Computed values

formula & symmetry & system & method & ΔE_f [eV atom⁻¹] \\
\hline
rhombohedral Cs₄CI₃ & R-3m & - & r²SCAN & -1.26 \\
IrAl3 & P63/mmc & - & r²SCAN & -0.74 \\
CuCdO2 & P4/mmm & - & r2SCAN+U & -0.94 \\
CaSn8 & R-3m & - & r²SCAN & -0.14 \\
cubic Li₈O(SO₄)₃ & Fm-3c & - & r²SCAN & -1.90 \\
tetragonal Cu₂GeSb₂S₆ & I-42m & - & optB86b-vdW & -0.28 \\
tetragonal Ta₃Ni₄ & I4/mmm & - & r²SCAN & -0.27 \\
Hf5C2 & Cm & - & r²SCAN & -0.64 \\
monoclinic CrV₂O₅ & Cc & - & HSE & -2.59 \\
monoclinic BaY₂Te₄ & P2/m & spin-unpolarized & r²SCAN & -1.81 \\
FeP3N6 & P-62c & - & r2SCAN+rVV10 & -0.27 \\
monoclinic Ag₅S₃ & P2₁/m & spin-unpolarized & r2SCAN+rVV10 & -0.02 \\
orthorhombic Ba₆Ni₃O₁₀ & Imm2 & - & r²SCAN & -2.24 \\
orthorhombic ZrGe₃ & Cmcm & - & r²SCAN & -0.37 \\
orthorhombic Ca₂PN₃ & Cmce & - & r²SCAN & -1.33 \\
triclinic Sn₃Se₇ & P-1 & - & r2SCAN+rVV10 & -0.39 \\
orthorhombic BiCoGeO₅ & P2₁2₁2₁ & - & r2SCAN+U+rVV10 & -1.53 \\
Li2Sc2TiGa2H4 & I4/mmm & - & r²SCAN & -0.53 \\
orthorhombic YScF₆ & Pmc2₁ & - & r²SCAN & -4.33 \\
rhombohedral BaMn₃FeF₁₁ & R3 & - & r²SCAN & -2.99 \\
orthorhombic Pd₃B₂ & Pbcn & - & r²SCAN & -0.10 \\
Nb10Mo2Sb4H & P-4m2 & - & r²SCAN & -0.30 \\
rhombohedral NaCa₃Mn₄Te₈ & R-3m & - & r²SCAN & -1.05 \\
rhombohedral TaCO₄ & R-3 & - & r2SCAN+rVV10 & -2.29 \\